Task: estimate the LAK result for a two-dimensional (2D) nanosheet of In<sub>5</sub>GaTe<sub>5</sub>Se (remark: doubtful: it includes the strain energy of another functional's geometry).
Answer: energy of mixing from In5GaSe6 and In5GaTe6 as such sheets 16.48 meV/atom